Computed values

Se3 Te3 Ti2 W1, two-dimensional structure; DFT-r2SCAN (remark: doubtful: the cell and its end members may not have kept one structure); mixing enthalpy ΔH_mix with respect to TiSeTe and WSeTe in the same 2D structure: 71.30 meV atom⁻¹